Simulation summary

formula  space group  theory  lattice constant a [Å]  lattice constant b [Å]  lattice constant c [Å]  density [g/cm³]  mean distance to the nearest neighbour [Å]  β of the conventional cell [°]
ordered PdSi0.5Ge0.5  P21, No. 4  PBE  4.966  4.722  5.416  8.250  2.501  96.41